r2SCAN+rVV10 gives La6CP2Se3 [C2/m] an imaginary part of the interband dielectric function at 3 eV of 5.0 and an imaginary part of the interband dielectric function at 5 eV of 8.1.
r²SCAN predicts that FeNi [C2/m] has a R at λ = 450 nm of 59 %, a R at λ = 550 nm of 61 %, a R at λ = 633 nm of 61 % and a R at λ = 650 nm of 61 %.